r²SCAN+D4 predicts that AlPCl8 in F-43m has a Vzz(Cl) of 32.52 10²¹ V/m², an EFG asymmetry parameter η at Cl of 0.00, a chlorine-35 nuclear quadrupole resonance (NQR) frequency of 32.12 MHz and a magnitude of the quadrupole coupling constant (QCC) of ³⁵Cl of 64.24 MHz.
r²SCAN+D4 predicts that monoclinic ClO₂BF₄ in Cc has a Vzz(Cl) of -19.53 10²¹ V/m², an EFG asymmetry parameter η at Cl of 0.21, a chlorine-35 nuclear quadrupole resonance (NQR) frequency of 19.42 MHz and a magnitude of the quadrupole coupling constant (QCC) of ³⁵Cl of 38.57 MHz.
r²SCAN+rVV10 predicts that triclinic SbI₃Br₂Cl₆ in P1̄ has a Vzz(Cl) of 27.01 10²¹ V/m², an EFG asymmetry parameter η at Cl of 0.03, a chlorine-35 nuclear quadrupole resonance (NQR) frequency of 26.68 MHz and a magnitude of the quadrupole coupling constant (QCC) of ³⁵Cl of 53.36 MHz.
r²SCAN+rVV10 gives hexagonal antimony pentachloride in P6₃/mmc a Vzz(Cl) of 29.17 10²¹ V/m², an EFG asymmetry parameter η at Cl of 0.22, a chlorine-35 nuclear quadrupole resonance (NQR) frequency of 29.04 MHz and a magnitude of the quadrupole coupling constant (QCC) of ³⁵Cl of 57.62 MHz.
r2SCAN meta-GGA predicts that tetragonal copper gallium chloride CuGaCl₄ in P4̄2c has a Vzz(Cl) of 16.68 10²¹ V/m², an EFG asymmetry parameter η at Cl of 0.62, a chlorine-35 nuclear quadrupole resonance (NQR) frequency of 17.50 MHz and a magnitude of the quadrupole coupling constant (QCC) of ³⁵Cl of 32.95 MHz.
r2SCAN meta-GGA predicts that hexagonal nitrogen trichloride in P6₃ has a Vzz(Cl) of 49.82 10²¹ V/m², an EFG asymmetry parameter η at Cl of 0.03, a chlorine-35 nuclear quadrupole resonance (NQR) frequency of 49.22 MHz and a magnitude of the quadrupole coupling constant (QCC) of ³⁵Cl of 98.43 MHz.
r²SCAN+D4 gives monoclinic TeCl₂F₂ in C2/c a Vzz(Cl) of 29.16 10²¹ V/m², an EFG asymmetry parameter η at Cl of 0.16, a chlorine-35 nuclear quadrupole resonance (NQR) frequency of 28.92 MHz and a magnitude of the quadrupole coupling constant (QCC) of ³⁵Cl of 57.61 MHz.
r²SCAN+D4 gives Se2S2Cl2 in C2/c a Vzz(Cl) of 37.52 10²¹ V/m², an EFG asymmetry parameter η at Cl of 0.08, a chlorine-35 nuclear quadrupole resonance (NQR) frequency of 37.10 MHz and a magnitude of the quadrupole coupling constant (QCC) of ³⁵Cl of 74.13 MHz.
r²SCAN+D4 predicts that Se2Cl2 in Pcca has a Vzz(Cl) of 34.71 10²¹ V/m², an EFG asymmetry parameter η at Cl of 0.11, a chlorine-35 nuclear quadrupole resonance (NQR) frequency of 34.35 MHz and a magnitude of the quadrupole coupling constant (QCC) of ³⁵Cl of 68.57 MHz.
r²SCAN+D4 gives rhombohedral AlPBr₅Cl₃ in R3 a Vzz(Cl) of 32.53 10²¹ V/m², an EFG asymmetry parameter η at Cl of 0.02, a chlorine-35 nuclear quadrupole resonance (NQR) frequency of 32.13 MHz and a magnitude of the quadrupole coupling constant (QCC) of ³⁵Cl of 64.26 MHz.
r²SCAN+rVV10 gives NO3Cl in P21 (element: Cl) a Vzz(Cl) of 59.19 10²¹ V/m², an EFG asymmetry parameter η at Cl of 0.06, a magnitude of the quadrupole coupling constant (QCC) of ³⁵Cl of 116.94 MHz and a chlorine-35 nuclear quadrupole resonance (NQR) frequency of 58.50 MHz.
r²SCAN+rVV10 predicts that HgPdCl6 in R-3 has a Vzz(Cl) of 27.12 10²¹ V/m², an EFG asymmetry parameter η at Cl of 0.50, a chlorine-35 nuclear quadrupole resonance (NQR) frequency of 27.88 MHz and a magnitude of the quadrupole coupling constant (QCC) of ³⁵Cl of 53.58 MHz.
r²SCAN+rVV10 predicts that CeCl2F6 in Cm has a Vzz(Cl) of 75.45 10²¹ V/m², an EFG asymmetry parameter η at Cl of 0.01, a chlorine-35 nuclear quadrupole resonance (NQR) frequency of 74.53 MHz and a magnitude of the quadrupole coupling constant (QCC) of ³⁵Cl of 149.06 MHz.
r²SCAN+D4 predicts that monoclinic ditellurium chloride in C2/m has a Vzz(Cl) of -7.97 10²¹ V/m², an EFG asymmetry parameter η at Cl of 0.35, a chlorine-35 nuclear quadrupole resonance (NQR) frequency of 8.03 MHz and a magnitude of the quadrupole coupling constant (QCC) of ³⁵Cl of 15.75 MHz.
r²SCAN+D4 gives tetragonal TeCl₄F₂ in I4/m a Vzz(Cl) of 33.31 10²¹ V/m², an EFG asymmetry parameter η at Cl of 0.04, a chlorine-35 nuclear quadrupole resonance (NQR) frequency of 32.91 MHz and a magnitude of the quadrupole coupling constant (QCC) of ³⁵Cl of 65.81 MHz.
r²SCAN+D4 gives orthorhombic hydrogen chloride in Cmc2₁ a Vzz(Cl) of 28.24 10²¹ V/m², an EFG asymmetry parameter η at Cl of 0.18, a chlorine-35 nuclear quadrupole resonance (NQR) frequency of 28.04 MHz and a magnitude of the quadrupole coupling constant (QCC) of ³⁵Cl of 55.78 MHz.
r2SCAN meta-GGA gives orthorhombic chlorotrifluoromethane in Cmc2₁ a Vzz(Cl) of 39.27 10²¹ V/m², an EFG asymmetry parameter η at Cl of 0.00, a chlorine-35 nuclear quadrupole resonance (NQR) frequency of 38.79 MHz and a magnitude of the quadrupole coupling constant (QCC) of ³⁵Cl of 77.58 MHz.
r2SCAN meta-GGA predicts that rhombohedral gallium trichloride in R3̄c has a Vzz(Cl) of 19.19 10²¹ V/m², an EFG asymmetry parameter η at Cl of 0.62, a chlorine-35 nuclear quadrupole resonance (NQR) frequency of 20.11 MHz and a magnitude of the quadrupole coupling constant (QCC) of ³⁵Cl of 37.90 MHz.
r²SCAN+rVV10 gives GeBr5Cl in P1 (element: Cl) a Vzz(Cl) of 49.04 10²¹ V/m², an EFG asymmetry parameter η at Cl of 0.02, a magnitude of the quadrupole coupling constant (QCC) of ³⁵Cl of 96.87 MHz and a chlorine-35 nuclear quadrupole resonance (NQR) frequency of 48.44 MHz.